Calculated properties

When Nb_4 cluster on α-cristobalite SiO2(101) with 4.9 single silanols per nm² (lowest total energy among the structures sampled, no cluster-surface reaction) is calculated with GGA-PBEsol (remark: the same calculation in r2SCAN+rVV10 missed its lab check; may include a change of the surface itself; rests on an intact structure that is metastable against reacting with the surface; a lower structure may have been missed; the program warned about an electronic state), the cluster binding energy per atom with respect to atoms in vacuum (> 0 if bound) is 4.47 eV.